Task: estimate the r²SCAN+rVV10 result for Co1 F3 Na1 (space group Pnma, no. 62) (remark: not the ground state; doubtful: it includes the strain energy of another functional's geometry).
Answer: enthalpy of formation -2.56 eV/atom

Task: estimate the PET-OMat-S+D3(BJ) (machine-learned potential) result for As1 Ga2 In1 Sb2 (space group Imm2, no. 44).
Answer: enthalpy of formation -0.12 eV/atom

Task: estimate the r²SCAN+D3(BJ)-ATM result for In2 Mg1 Rh3 (space group P-3m1, no. 164).
Answer: enthalpy of formation -0.62 eV/atom

Q: What does DFT (r2SCAN) give for CdMgZn4O6 (space group Cm)?
A: The enthalpy of formation is -1.77 eV/atom.

Task: estimate the hybrid DFT (HSE06) result for Pd1 Pt1 Se3 Te1 (space group Pc, no. 7) (remark: doubtful: it includes the strain energy of another functional's geometry).
Answer: enthalpy of formation -0.36 eV/atom

Task: estimate the DFT (PBEsol) result for Mo1 Ni2 Ru3 (space group Amm2, no. 38).
Answer: enthalpy of formation 0.04 eV/atom

Task: estimate the DFT (r2SCAN) result for Al3 Nb1 Pd12 (space group P4/mmm, no. 123).
Answer: enthalpy of formation -0.60 eV/atom

Q: What does WC give for Al1 Ga2 N2 P1 (space group P63mc, no. 186) (remark: doubtful: it includes the strain energy of another functional's geometry)?
A: The enthalpy of formation is -0.58 eV/atom.

Q: What does AM05 give for Ag3 Te1 (space group P63/mmc, no. 194) (remark: doubtful: it includes the strain energy of another functional's geometry)?
A: The enthalpy of formation is 0.04 eV/atom.

Task: estimate the r²SCAN+D3(BJ)-ATM result for Au1 H2 Li1 (space group R-3m, no. 166).
Answer: enthalpy of formation -0.30 eV/atom

Task: estimate the SevenNet-0 (machine-learned potential) result for Ba2 Bi1 Ca2 S1 Sb1 (space group I4mm, no. 107).
Answer: enthalpy of formation -1.35 eV/atom

Task: estimate the vdW-DF2 result for Al8 As1 Bi2 P5 (space group Pm, no. 6) (remark: doubtful: it includes the strain energy of another functional's geometry).
Answer: enthalpy of formation -0.54 eV/atom

Task: estimate the LAK result for Zr3HfTi2Ge2P (space group Amm2) (remark: doubtful: it includes the strain energy of another functional's geometry).
Answer: enthalpy of formation -0.90 eV/atom

Task: estimate the hybrid DFT (HSE06) result for Ir5 La2 Ni5 (space group Pmmm, no. 47).
Answer: enthalpy of formation -0.37 eV/atom

Q: What does SG4 give for Pt4 Y5 (space group C2/m, no. 12) (remark: doubtful: it includes the strain energy of another functional's geometry)?
A: The enthalpy of formation is -1.02 eV/atom.

Q: What does PET-OMAD-S (machine-learned potential) give for Mg1 Pb3 Se6 Sn2 (space group P3m1, no. 156)?
A: The enthalpy of formation is -0.61 eV/atom.

Q: What does hybrid DFT (HSE06) give for La4 Pd4 Sn3 Zn1 (space group Pm, no. 6)?
A: The enthalpy of formation is -1.01 eV/atom.

Task: estimate the r²SCAN+D3(BJ) result for HfSn2S6 (space group C2/m).
Answer: enthalpy of formation -0.98 eV/atom

Task: estimate the optB86b-vdW result for Pt1 Sn2 Ti6 (space group P-62m, no. 189) (remark: doubtful: it includes the strain energy of another functional's geometry).
Answer: enthalpy of formation -0.46 eV/atom

Task: estimate the DFT (PBEsol) result for La3LuNi4Sn2 (space group Amm2).
Answer: enthalpy of formation -0.55 eV/atom

Q: What does PET-OMAD-S (machine-learned potential) give for ordered Sn0.6Si0.4 (space group R3m, no. 160)?
A: The enthalpy of formation is 0.12 eV/atom.

Q: What does DFT (r2SCAN) give for Ni4 Ta1 Zr1 (space group F-43m, no. 216)?
A: The enthalpy of formation is -0.27 eV/atom.

Task: estimate the DFT (r2SCAN) result for B1 Ca1 Si1 (space group P-6m2, no. 187).
Answer: enthalpy of formation -0.43 eV/atom

Task: estimate the DFT (r2SCAN) result for ordered Si0.5Sn0.5 (space group Pnnm, no. 58).
Answer: enthalpy of formation 0.12 eV/atom

Task: estimate the rev-vdW-DF2 result for Cr2 Nb1 S6 (space group C2/m, no. 12).
Answer: enthalpy of formation -0.87 eV/atom

Task: estimate the PET-OMat-S (machine-learned potential) result for Cu4 Pd5 Pt1 (space group P2/m, no. 10).
Answer: enthalpy of formation -0.05 eV/atom

Task: estimate the hybrid DFT (HSE06) result for As1 S1 Sc3 (space group P21/m, no. 11) (remark: doubtful: it includes the strain energy of another functional's geometry).
Answer: enthalpy of formation -1.47 eV/atom

Q: What does SevenNet-0 (machine-learned potential) give for C3 Hf2 V1 (space group I4/mmm, no. 139)?
A: The enthalpy of formation is -0.67 eV/atom.

Q: What does SevenNet-0 (machine-learned potential) give for La1 Li4 O8 Sb3 (space group I4mm, no. 107)?
A: The enthalpy of formation is -1.80 eV/atom.

Q: What does PET-OMat-S (machine-learned potential) give for Ag1 In2 Ni2 (space group P3m1, no. 156)?
A: The enthalpy of formation is -0.06 eV/atom.

Task: estimate the MS1 result for Ag4 Au5 Ge1 (space group P4/mmm, no. 123) (remark: doubtful: it includes the strain energy of another functional's geometry).
Answer: enthalpy of formation -0.03 eV/atom

Task: estimate the rVV10 result for a sheet of Cl6 Mg1 V2 (space group C2/m, no. 12) (1-layer) (remark: not the ground state).
Answer: enthalpy of formation -1.54 eV/atom